GW (G₀W₀@r2SCAN) gives LaScGe2O7 (C2, monoclinic) a computed direct band gap of 6.337 eV. rVV10 gives Ga5Al3TeSe7 (P3m1, trigonal) (-1.5% (0001) biaxial strain) a computed direct band gap of 0.275 eV.